Calculated properties

Task: estimate the r²SCAN result for hexagonal Cs2PbF6 [P63mc, hexagonal].
Answer: high-frequency dielectric constant ε∞ (r2SCAN) 2.26

Q: What does PBE force theorem give for tetragonal Cr2ReO6 [P42/mnm, tetragonal] (transition: Curie)?
A: The paramagnetic Curie temperature θp (force theorem) is -247 K.

Q: What does r²SCAN give for triclinic Y2B4O8(C2O4) [P-1, triclinic]?
A: The magnetic moment per atom is 0.00 Bohr magnetons per atom.

Q: What does HSE give for trigonal YAlTeO6 [P312, trigonal]?
A: The computed VBM–CBM gap is 5.67 eV.

Q: What does AFQMC on cohesion (with the RPA's size correction) give for rhombohedral KTlO2 [R-3m, rhombohedral]?
A: The AFQMC cohesive energy is 3.39 eV atom⁻¹ and the fraction of the cohesive energy due to electron correlation is 60 %.

Q: What does r²SCAN+rVV10 give for tetragonal Rb2PdSe6 [P-4, tetragonal]?
A: The formation energy from the elements is -0.57 eV atom⁻¹.

Task: estimate the r²SCAN result for trigonal Tl4Mg3Mn2S7 [P3m1, trigonal].
Answer: mass per unit volume 5.28 g/cc, E_hull (compound itself excluded from the hull) 55 meV/atom and cohesive energy (E_coh) 3.56 eV atom⁻¹

Task: estimate the r²SCAN result for orthorhombic Cu7O8 [Immm, orthorhombic].
Answer: highest magnetic moment on any atom 0.72 μ_B, saturation magnetisation μ_0M_s 0.08 T, abs((N_↑ − N_↓)/(N_↑ + N_↓)) at EF 15 % and energetic preference for ferromagnetism over the lowest-lying alternative ordering -25 meV per magnetic atom